crystal  symmetry  case  functional  result  experiment
AlBP₂  No. 115  -  HSE06  density 2.636 g/cm³; mean distance to the nearest neighbour 2.141 Å; lattice constant a 3.483 Å; lattice constant c 10.36 Å; mean distance from the P site to its 4 nearest neighbours 2.177 Å  -
Sc6In2GaS3  C2/m  -  r2SCAN  density 4.529 g/cm³; mean distance to the nearest neighbour 2.658 Å; lattice constant a 6.173 Å; lattice constant b 10.70 Å; lattice constant c 7.669 Å; β of the conventional cell 105.6 °  -
Hf₄GaPbAs₆  No. 121  -  PBEsol  density 10.39 g/cm³; mean distance to the nearest neighbour 2.721 Å; lattice constant a 5.305 Å; lattice constant c 16.36 Å; mean distance from the Ga site to its 8 nearest neighbours 2.782 Å  -
Ga₃Sb₃Te₄Se₂  No. 2  -  PBEsol  density 6.425 g/cm³; mean distance to the nearest neighbour 2.912 Å; lattice constant a 7.315 Å; lattice constant b 7.325 Å; lattice constant c 7.341 Å; mean distance from the Sb site to its 6 nearest neighbours 3.022 Å  -
BaPdO₃  No. 194  -  r2SCAN  density 6.541 g/cm³; mean distance to the nearest neighbour 2.182 Å; lattice constant a 5.704 Å; lattice constant c 5.257 Å; shortest distance from Pd to another atom 2.013 Å  -
AlCoRuNi  No. 47  -  PBEsol  density 8.523 g/cm³; mean distance to the nearest neighbour 2.490 Å; lattice constant a 3.014 Å; lattice constant b 3.964 Å; lattice constant c 4.006 Å; mean distance from the Ru site to its 12 nearest neighbours 2.605 Å  -
Be₃Cu₅S₆Se₂  No. 156  -  r2SCAN  density 4.286 g/cm³; mean distance to the nearest neighbour 2.191 Å; lattice constant a 3.571 Å; lattice constant c 24.39 Å; mean distance from the Cu site to its 4 nearest neighbours 2.256 Å  -
La₂Cu₃Ge  No. 25  -  r2SCAN  density 6.944 g/cm³; mean distance to the nearest neighbour 2.696 Å; lattice constant a 4.112 Å; lattice constant b 4.205 Å; lattice constant c 7.483 Å; mean distance from the Cu site to its 3 nearest neighbours 2.465 Å  -
Ti3C2N  I4/mmm  -  r2SCAN  density 5.059 g/cm³; mean distance to the nearest neighbour 2.141 Å; lattice constant a 3.040 Å; lattice constant c 12.90 Å; mean distance from the Ti site to its 6 nearest neighbours 2.150 Å  -
AlNO₄  No. 4  -  HSE06  density 2.595 g/cm³; mean distance to the nearest neighbour 1.413 Å; lattice constant a 4.486 Å; lattice constant b 7.645 Å; lattice constant c 4.516 Å; β of the conventional cell 119.8 °  -
YSO  No. 64  -  r2SCAN  density 4.569 g/cm³; mean distance to the nearest neighbour 2.189 Å; lattice constant a 12.41 Å; lattice constant b 5.668 Å; lattice constant c 5.659 Å; mean distance from the Y site to its 4 nearest neighbours 2.267 Å  -
MgCdGe₂Bi₂As₂  No. 5  -  PBEsol  density 6.131 g/cm³; mean distance to the nearest neighbour 2.579 Å; lattice constant a 8.670 Å; lattice constant b 11.98 Å; lattice constant c 5.997 Å; β of the conventional cell 132.4 °  -
ZrPtSSe₃  No. 156  -  r2SCAN+D3(BJ)  density 6.715 g/cm³; mean distance to the nearest neighbour 2.556 Å; lattice constant a 3.712 Å; lattice constant c 11.51 Å; mean distance from the Zr site to its 6 nearest neighbours 2.624 Å  -
L12 NbRu₃  No. 221  uniaxial [001] strain of -1%  r2SCAN  density 11.37 g/cm³; mean distance to the nearest neighbour 2.729 Å; shortest distance from Ru to its first shell of neighbours 2.729 Å; longest distance from Ru to its first shell of neighbours 2.748 Å; mean transverse strain 0.363 %  -
Ag₂AuSF₂  No. 15  -  PBEsol  density 8.129 g/cm³; mean distance to the nearest neighbour 2.299 Å; lattice constant a 6.002 Å; lattice constant b 11.68 Å; lattice constant c 5.896 Å; β of the conventional cell 107.4 °  -
Ta₂Pt₃  No. 139  -  PBEsol  density 20.00 g/cm³; mean distance to the nearest neighbour 2.772 Å; lattice constant a 2.796 Å; lattice constant c 20.12 Å; mean distance from the Ta site to its 12 nearest neighbours 2.801 Å  -
Ca2AuP  Fm-3m  -  r2SCAN  density 5.637 g/cm³; mean distance to the nearest neighbour 3.089 Å; lattice constant a 7.134 Å; mean distance from the P site to its 8 nearest neighbours 3.089 Å  -
Ta₃RuVN₅  No. 156  -  r2SCAN  density 12.30 g/cm³; mean distance to the nearest neighbour 2.144 Å; lattice constant a 2.907 Å; lattice constant c 14.11 Å; mean distance from the Ru site to its 6 nearest neighbours 2.316 Å  -
HfScTa₄  No. 216  -  r2SCAN  density 12.98 g/cm³; mean distance to the nearest neighbour 2.931 Å; lattice constant a 7.855 Å; mean distance from the Sc site to its 16 nearest neighbours 3.293 Å  -
NbNi₂Si₂  No. 139  -  r2SCAN  density 6.934 g/cm³; mean distance to the nearest neighbour 2.342 Å; lattice constant a 3.587 Å; lattice constant c 9.917 Å; mean distance from the Nb site to its 16 nearest neighbours 2.923 Å  -
GdLaN₂  No. 166  -  PBEsol  density 8.171 g/cm³; mean distance to the nearest neighbour 2.522 Å; mean distance from N to its 6 nearest neighbours 2.545 Å  -
Gd3Cu2AgO6  C2/m  -  PBEsol  density 6.907 g/cm³; mean distance to the nearest neighbour 1.969 Å; lattice constant a 6.216 Å; lattice constant b 10.74 Å; lattice constant c 6.139 Å; β of the conventional cell 109.6 °  -
BaBi₂B₂O₇  No. 155  -  PBEsol  density 6.656 g/cm³; mean distance to the nearest neighbour 1.686 Å; lattice constant a 5.123 Å; lattice constant c 22.68 Å; mean distance from the Bi site to its 3 nearest neighbours 2.083 Å  -
Ba2Ag  Amm2  -  r2SCAN  density 4.471 g/cm³; mean distance to the nearest neighbour 3.453 Å; lattice constant a 5.163 Å; lattice constant b 4.394 Å; lattice constant c 12.53 Å; mean distance from the Ag site to its 7 nearest neighbours 3.465 Å  -
Ni3Sb  Pm-3m  -  r2SCAN  density 9.828 g/cm³; mean distance to the nearest neighbour 2.611 Å; lattice constant a 3.692 Å; mean distance from the Sb site to its 12 nearest neighbours 2.611 Å  -
Y₂AlGaO₆  No. 14  -  HSE06  density 5.837 g/cm³; mean distance to the nearest neighbour 1.983 Å; lattice constant a 5.207 Å; lattice constant b 5.436 Å; lattice constant c 9.086 Å; β of the conventional cell 124.9 °  -
ScAlO₃  No. 148  -  r2SCAN  density 3.970 g/cm³; mean distance to the nearest neighbour 1.918 Å; lattice constant a 5.031 Å; lattice constant c 13.73 Å; mean distance from the Sc site to its 6 nearest neighbours 2.123 Å  ScAlO3 (perovskite, Pnma): density = 4.28 g/cm³
ScRhCu₄  No. 216  -  r2SCAN  density 8.435 g/cm³; mean distance to the nearest neighbour 2.542 Å; lattice constant a 6.816 Å; mean distance from the Sc site to its 16 nearest neighbours 2.858 Å  -
Ta₂V₄C₃  No. 156  -  r2SCAN  density 9.362 g/cm³; mean distance to the nearest neighbour 2.066 Å; lattice constant a 2.973 Å; lattice constant c 13.95 Å; mean distance from the V site to its 3 nearest neighbours 2.037 Å  -
MoW₃O₁₂  No. 6  -  HSE06  density 6.260 g/cm³; mean distance to the nearest neighbour 1.776 Å; lattice constant a 3.923 Å; lattice constant b 7.390 Å; lattice constant c 7.680 Å; β of the conventional cell 90.00 °  -
IrAl₇  No. 65  -  r2SCAN  density 5.267 g/cm³; mean distance to the nearest neighbour 2.738 Å; lattice constant a 5.476 Å; lattice constant b 7.811 Å; lattice constant c 5.619 Å; mean distance from the Ir site to its 12 nearest neighbours 2.759 Å  -
Cd₄TeO₃  No. 215  -  r2SCAN  density 6.539 g/cm³; mean distance to the nearest neighbour 2.308 Å; lattice constant a 5.415 Å; mean distance from Te to its 4 nearest neighbours 2.689 Å; mean distance from O to its 4 nearest neighbours 2.253 Å  -